First-principles data

Task: estimate the DFT (r2SCAN) result for wurtzite Zn0.67Mg0.33O with Se on 8.33% of the anion sites (stress-free, one quasi-random Zn32Mg16O44Se4 cell) (remark: the same calculation in r2SCAN+rVV10 missed its lab check).
Answer: high-frequency dielectric constant perpendicular to the c axis 3.95 and ε∞ parallel to c 4.09

Task: estimate the rev-vdW-DF2 result for the reaction AlH(EtCp)* → AlH* + (EtCp)* on Al/Ni-terminated NiAl(110).
Answer: d(Al–C) at the transition state for the bond being cleaved 2.40 angstrom, absolute value of the transition-state imaginary frequency, frozen slab 131 cm-1, Bader charge on the adsorbate in the transition state (net) 0.21 e and ZPE difference between transition state and initial state -0.09 eV

Task: estimate the PBEsol on r2SCAN geometries result for an extra Al atom in amorphous SiOCN with 11% H (mean over cells' lowest sites) (remark: not checked against measurements; the glass is a bond-switching model).
Answer: (+/3+) level relative to the valence band maximum 0.26 eV and (0/+) level relative to the valence band maximum 2.65 eV

Q: What does DFT (r2SCAN) give for an In atom (with a share of the trapped electrons; neighbours O at 2.07, 2.10, 2.13 and 2.15 Å; nearest metal In at 3.05 Å; 4.56 Å from the defect) at interstitial H (charge -1; as a hydroxyl; nearest metals Ga at 2.4 Å, Ga at 2.5 Å, Zn at 2.5 Å, Zn at 2.7 Å and In at 2.9 Å) in InGaZnO4 in a low-density amorphous state at 5.53 g/cm³ (remark: not checked against measurements; a learned potential made the glass; metals trap two of the electrons, and in HSE06 such forms are almost never as stable as charge +1; includes a lasting rearrangement of the glass; without the cell's charged background, about 0.2 eV higher per unit of positive charge; with the core hole its sign may differ)?
A: The In 1s BE shift (initial state only) vs. mean In BE of the defect-free film is 0.28 eV and the initial-state chemical shift of the In 1s XPS binding energy from the same atom's defect-free value is 0.63 eV.

Task: estimate the r2SCAN+rVV10 result for one H2 molecule on free-standing monolayer 1H-MoS2 with two S vacancies, one in each face and as close as they can be (remark: r2SCAN+rVV10 missed its lab check on the few such cases measured; the gas bonds to the opening on its way, and may stay there; the molecule splits and forms again on the way; the molecule can also react with the sheet).
Answer: ΔETS for permeation (vs. free gas) 0.86 eV and penetration barrier relative to the physisorption minimum 0.93 eV

Task: estimate the DFT (r2SCAN) result for interstitial H (charge 0; as H on metal; nearest metals In at 2.4 Å, Zn at 2.7 Å, Zn at 2.8 Å, Zn at 3.0 Å and In at 3.1 Å) in a-In–Ga–Zn–O with cation ratio In:Ga:Zn = 3:1:2 (remark: not checked against measurements; a learned potential made the glass; the structure isn't a minimum in HSE06; this form is never the stable one in HSE06).
Answer: standard deviation of the full EPR spectrum due to In, Ga and H hyperfine splittings 31.8 mT, square root of the second central moment of the full EPR spectrum due to In, Ga and H hyperfine interactions without the nucleus contributing most 22.0 mT and spin PR (fraction of the ~170-atom supercell) 0.018

Task: estimate the transition-state theory on r2SCAN-D4//PBE0-D3(BJ) result for the gas-phase reaction CuCp2 + H2O → CuCp(OH) + CpH (remark: not checked against measurements; the saddle lies below the separated products; the barrier from the reactants' complex may be much higher).
Answer: decadic logarithm of the rate per molecule (s⁻¹) at T = 200 °C with 100 Pa of the co-reactant -1.3, decadic logarithm of the rate per molecule (s⁻¹) at T = 300 °C with 100 Pa of the co-reactant -0.6 and decadic logarithm of the rate per molecule (s⁻¹) at T = 400 °C with 100 Pa of the co-reactant -0.2

Q: What does RPBE give for Ag (Fm-3m) (in shear on (110) along [1-10], other stresses relaxed) (remark: so low a stress is rough, and there may be a later peak)?
A: The shear stress (true) at 1.4% applied shear strain is 0.17 GPa, the shear stress (true) at 3.5% applied shear strain is 0.42 GPa, the shear stress (true) at 7% applied shear strain is 0.78 GPa, the shear stress (true) at 10.5% applied shear strain is 1.04 GPa, the shear stress (true) at 12.2% applied shear strain is 1.11 GPa and the shear stress (true) at 14% applied shear strain is 1.13 GPa.

Task: estimate the rev-vdW-DF2 result for cyclo-CH2CH2CH2CH2CH_ads at the Hf/N-terminated HfN(100) surface (remark: this method missed its lab check; the program warned about an electronic state).
Answer: formation energy ΔEf with respect to gaseous CH4 and H2 3.14 eV

Task: estimate the hybrid DFT (HSE06) result for an O vacancy with added N near the interface of amorphous Al2O3 on bixbyite In2O3(001) (4.7 Å into the bixbyite In2O3 from interface 1) (remark: one site in one model).
Answer: net spin polarization N↑ − N↓ in charge state +2 1 μ_B, d_min of the N atom (bond to O, q = +2) 1.377 angstrom, IAO atomic charge of N for the defect in charge state +2 -0.36 e and largest atomic Hirshfeld spin population, on N, charge state +2 0.56 μ_B

Task: estimate the DFT (r2SCAN) result for the hydrogen–hydrogen complex (H_i–H_i) in sinoite (Si2N2O) (charge 0, Cs symmetry, local vibrational mode: the only one, mainly a stretch of H-H).
Answer: fractional contribution of one of the defect's two hydrogen atoms to the kinetic energy of the mode 0.50 and proportion of the vibrational mode's kinetic energy carried by the other atom of the defect's H pair 0.50

Task: estimate the transition-state theory on rev-vdW-DF2//r2SCAN+rVV10 result for 1,3-dimethylimidazol-2-ylidene adsorbed on amorphous SiO2 with a methylated surface, used as a model of SiOCH, having 2.8 Si-CH3 and 1.4 OH per square nanometer (1.45 nm² cell) (remark: not checked against measurements; one patch of a glass that a learned potential made; the slab may have a lower form).
Answer: Arrhenius Ea for molecular desorption at 250 °C 1.10 eV, log10 of the molecular desorption rate constant in s⁻¹ at 150 °C 4.1, log10 of the molecular desorption rate constant in s⁻¹ at 250 °C 6.6, log10 of the molecular desorption rate constant in s⁻¹ at 350 °C 8.3 and log10 of the molecular desorption rate constant in s⁻¹ at 450 °C 9.5

Task: estimate the hybrid DFT (HSE06) result for a vacancy of Hf in monoclinic HfO2 (P21/c) (net spin 1 μB at charge -3 and 0 μB at charge -4) (remark: one charge is never the lowest (negative U); such values missed their lab check).
Answer: E_rel (q = -3, from the q = -4 geometry) 1.26 eV, Huang–Rhys S of the final charge state -3 after a vertical transition at the geometry of charge state -4 38, effective phonon frequency ħΩ for charge state -3 in the -3/-4 configuration coordinate diagram 28 meV, E_rel (q = -4, from the q = -3 geometry) 1.66 eV, Huang–Rhys S of the final charge state -4 after a vertical transition at the geometry of charge state -3 50 and effective phonon frequency ħΩ for charge state -4 in the -3/-4 configuration coordinate diagram 30 meV

Task: estimate the r2SCAN + defect scattering theory result for the nitrogen interstitial in RhSi (Pnma, orthorhombic) (remark: not checked against measurements; only the initial slope, as a whole at.% may add far less).
Answer: direction-averaged residual resistivity per atomic percent in the dilute limit 303 μΩ cm per at.%, a-axis residual resistivity per atomic percent in the dilute limit 650 μΩ cm per at.%, b-axis residual resistivity per atomic percent in the dilute limit 60.0 μΩ cm per at.% and out-of-plane (c-axis) residual resistivity per at.%, dilute limit 199 μΩ cm per at.%

Task: estimate the r2SCAN-D4/SMD//B3LYP-D4 result for the aqueous cleavage of the Si-O bond of Si(CH3)2-O in the ring Si(CH3)2O(SiH2O)2 (a cluster model of a low-k organosilicate) by water (helped by H3PO4) (3 further explicit waters, etchant at 1 mol/L, direct path with no adduct) (remark: this method missed its lab check).
Answer: effective activation Gibbs energy at 25 °C (maximum rise above the lowest preceding minimum, reactants included) 90.2 kJ/mol and decadic logarithm of the Eyring–Polanyi rate per bond in s⁻¹ at 25 °C with etchant at 1 mol dm⁻³ -3.0

Q: What does LDA on r2SCAN geometries give for shear displacement by [110] across the (001) plane in GeO2 (P4_2/mnm, tetragonal) (between atomic planes 1.44 Å apart) (remark: not checked against measurements; a relaxation didn't converge; the crystal came apart on this path, so it's no barrier to slip)?
A: The unstable stacking-fault energy, relaxed only along the normal is 5718 mJ/m².

Q: What does rev-vdW-DF2 give for CH3CHCHC(CH3)O on the mixed cobalt/silicon-terminated CoSi2 (110) surface?
A: The ΔZPE of adsorption is 0.04 eV, the net Bader charge of the adsorbate is -1.44 e, the work function change upon adsorption at one adsorbate per 1.21 nm² is -0.47 eV and the highest harmonic vibrational frequency of the adsorbate is 3037 cm-1.

Task: estimate the HSE06 on r2SCAN geometries result for an O atom (bonded to 2 In and 2 Zn; 3.27 Å from the defect) at an O vacancy holding one H (charge +1; as H on metal; the missing O was bonded to 3 In; nearest metals In at 2.1 Å, In at 2.2 Å, In at 2.9 Å, In at 3.5 Å and Zn at 3.6 Å) in non-crystalline In-Zn oxide of metal composition In:Zn = 1:5 (remark: such values missed their lab check; a learned potential made the glass).
Answer: ¹⁷O NMR quadrupolar coupling parameter C_Q 2.25 MHz

Task: estimate the rev-vdW-DF2 result for the band of the Ga-N stretch of NH3 bonded to Ga (3 modes per cell) on GaN(0001), with NH2 on three in four of the top Ga atoms and NH3 on the rest (1.0 nm² cell) (remark: the slab has an unscreened polarization field).
Answer: harmonic band position averaged over modes with intensities as weights 460 cm-1

Q: What does rev-vdW-DF2 give for a 1T-PtSe2-monolayer-supported Co6 cluster (lowest form found, unreacted with the surface) (remark: the same calculation in r2SCAN+rVV10 missed its lab check; a larger cell may hold a lower, longer shape; rests on an intact structure that is metastable against reacting with the surface; a cluster changed between flat and heaped in this method; the flat form isn't level)?
A: The energy released per atom when isolated adatoms aggregate into the cluster (positive if exothermic) is 0.80 eV, the energy per atom above the bulk-metal reference is 1.87 eV, the average energy per atom needed to remove all atoms of the cluster from the surface to vacuum as free atoms is 3.30 eV and the energy to split into supported clusters of 4 and 2 atoms is 1.87 eV.

Task: estimate the harmonic transition-state theory on RPBE//rev-vdW-DF2 result for the loss of one H atom from adsorbed AlH2Br to the W(110) surface, leaving AlHBr* and H*.
Answer: log10 of the forward rate constant in s⁻¹ at 200 °C 12.9, log10 of the forward rate constant in s⁻¹ at 300 °C 12.9, log10 of the forward rate constant in s⁻¹ at 400 °C 12.9, log10(k_rev/s⁻¹) at 300 °C, per site at unit coverages 11.1 and log10 γ at 300 °C, γ = reaction probability per gas-surface collision 0.0

Q: What does LAK on r2SCAN geometries give for an In atom (bonded to 4 O; 3.19 Å from the defect) at an O vacancy holding two H (charge 0; as two H on metals; the missing O was bonded to 2 In and 1 Ga; nearest metals Ga at 1.8 Å, In at 2.1 Å, Zn at 3.0 Å, In at 3.2 Å and Zn at 3.4 Å) in a-In–Ga–Zn–O with cation ratio In:Ga:Zn = 5:1:6 (remark: such values missed their lab check, which had only other elements; a learned potential made the glass; includes a lasting rearrangement of the glass)?
A: The ¹¹⁵In nuclear quadrupole coupling constant (C_Q) is -176 MHz.

Q: What does B2GP-PLYP-D3(BJ)//ωB97X-D3(BJ) give for the gas-phase ion-pair formation e⁻ + TeH(NHMe) → Te(NHMe)⁺ + H⁻ + e⁻ (remark: not checked against measurements; a ground state's spin is unsure)?
A: The Eth (thermochemical, 0 K) is 9.65 eV.

Q: What does ωB97M-V//ωB97X-D3(BJ) give for the breakup of the free negative ion PbH3⁻ into PbH2⁻ and H fragments (remark: not checked against measurements)?
A: The energy of dissociation at 0 K is 2.53 eV.